DFT results

Nb2CoB2 in P4/mbm / r²SCAN / density 7.81 g/cm³ / energy above competing phases 18 meV/atom / cohesive energy 6.66 eV/atom / states at Fermi level 0.31 per eV per atom
Cu5TeS4 in P-3m1 / r2SCAN+rVV10 / density 5.28 g/cm³ / energy above competing phases 11 meV/atom / cohesive energy 3.79 eV/atom / states at Fermi level 0.56 per eV per atom
monoclinic Mg1 Se4 V2 in P21/m, No. 11 / r2SCAN+rVV10 / density 5.22 g/cm³ / energy above competing phases 81 meV/atom / cohesive energy 4.27 eV/atom / states at Fermi level 0.25 per eV per atom
orthorhombic C1 Cr2 V1 in Cmcm, No. 63 / r²SCAN / density 7.03 g/cm³ / energy above competing phases 199 meV/atom / cohesive energy 4.92 eV/atom / states at Fermi level 0.72 per eV per atom
monoclinic Ag1 As5 Si3 in C2/m, No. 12 / r2SCAN+rVV10 / density 4.54 g/cm³ / energy above competing phases 34 meV/atom / cohesive energy 3.72 eV/atom
monoclinic B10 C1 Si3 in Cm, No. 8 / r2SCAN+rVV10 / density 2.53 g/cm³ / cohesive energy 6.05 eV/atom
trigonal In2 S1 Se1 in P3m1, No. 156 / optB86b-vdW / density 4.36 g/cm³ / energy above competing phases 122 meV/atom
monoclinic Cr1 Te4 V1 in P21/c, No. 14 / r2SCAN+rVV10 / density 6.81 g/cm³ / energy above competing phases 31 meV/atom / cohesive energy 3.55 eV/atom / states at Fermi level 0.27 per eV per atom
monoclinic Mo1 O6 Zn3 in C2, No. 5 / r²SCAN / density 5.59 g/cm³ / energy above competing phases 83 meV/atom / cohesive energy 4.47 eV/atom
monoclinic Co1 Ga1 Ge1 O5 in Cc, No. 9 / r2SCAN+U / density 6.25 g/cm³ / energy above competing phases 49 meV/atom
tetragonal Cu1 Mn3 Po4 in P4/nmm, No. 129 / r²SCAN / density 7.17 g/cm³ / energy above competing phases 49 meV/atom / cohesive energy 3.02 eV/atom / states at Fermi level 0.22 per eV per atom
orthorhombic Cr3 F2 O6 Os1 in P21212, No. 18 / r2SCAN+rVV10 / density 6.55 g/cm³ / energy above competing phases 47 meV/atom / cohesive energy 5.43 eV/atom
La5YGe4 in P312 / r²SCAN / density 6.04 g/cm³ / energy above competing phases 107 meV/atom / cohesive energy 4.75 eV/atom / states at Fermi level 0.60 per eV per atom
RhVS4 in Pc / r2SCAN+rVV10 / density 4.31 g/cm³ / cohesive energy 4.61 eV/atom
orthorhombic B1 Ir2 Sc2 in Imma, No. 74 / r²SCAN / density 11.08 g/cm³ / energy above competing phases 129 meV/atom / cohesive energy 6.59 eV/atom / states at Fermi level 0.29 per eV per atom
CuMnO2 in Pnma / r2SCAN+U / density 5.38 g/cm³ / energy above competing phases 9 meV/atom; vs experiment: CuMnO2 (crednerite, C2/m): density = 5.3 g/cm³